Simulation summary

orthorhombic LiSr2Ge3 in #58 (-1% uniaxial strain along [010]) was studied in PBEsol, where its maximum first-shell bond length around lithium equals 2.896 Å and its average strain perpendicular to the loading direction equals 0.180 %.
Within PBEsol, LiNbO3 in P21/c (+2% uniaxial strain along [010]) is found to have a maximum first-shell bond length around lithium of 2.234 Å and an average strain perpendicular to the loading direction of -0.805 %.
Within PBE, orthorhombic Li2TaNbO6 in #38 (+4.5% biaxial strain in the (100) plane) is found to have a maximum first-shell bond length around lithium of 2.201 Å and a strain perpendicular to the (100) plane of -1.974 %.
monoclinic LiVO3 in C2/c (-3% uniaxial strain along [001]) was studied in PBEsol, where its maximum first-shell bond length around lithium equals 2.204 Å and its average strain perpendicular to the loading direction equals 1.037 %.
orthorhombic Li2SiO3 (dilithium metasilicate) in #36 (-0.8% biaxial strain in the (100) plane) was studied in LDA, where its maximum first-shell bond length around lithium equals 2.082 Å and its strain perpendicular to the (100) plane equals 0.566 %.
Li2MnCl4 in Fmmm (+3% biaxial strain in the (001) plane) was studied in PBE, where its maximum first-shell bond length around lithium equals 2.650 Å and its strain perpendicular to the (001) plane equals -2.634 %.
Within PBEsol, monoclinic Li5SbO5 in #12 (-1.5% uniaxial strain along [001]) is found to have a maximum first-shell bond length around lithium of 2.221 Å and an average strain perpendicular to the loading direction of 0.228 %.
Within PBE, monoclinic Na2LiSc3S6 in #10 (at 5 GPa) is found to have a maximum first-shell bond length around lithium of 2.543 Å and a dilatation ΔV/V of -6.081 %.
monoclinic LiCuO2 in #12 (at 2.5 GPa) was studied in PBEsol, where its maximum first-shell bond length around lithium equals 2.099 Å and its dilatation ΔV/V equals -3.101 %.
Within PBE, orthorhombic Li2GaAlO4 in #20 (+2% biaxial strain in the (001) plane) is found to have a maximum first-shell bond length around lithium of 2.094 Å and a strain perpendicular to the (001) plane of -1.490 %.
Within PBE, orthorhombic RbLiTa2O6 in #38 is found to have a maximum first-shell bond length around lithium of 1.944 Å.
Li2MnF4 in Cmmm (-1% biaxial strain in the (001) plane) was studied in PBEsol, where its maximum first-shell bond length around lithium equals 1.920 Å and its strain perpendicular to the (001) plane equals 0.939 %.
Within PBE, β-lithium orthophosphate is found to have a maximum first-shell bond length around lithium of 2.037 Å.
Within PBE, orthorhombic Li3Ag3Sn2 in #25 (-1.5% biaxial strain in the (001) plane) is found to have a maximum first-shell bond length around lithium of 3.031 Å and a strain perpendicular to the (001) plane of 1.288 %.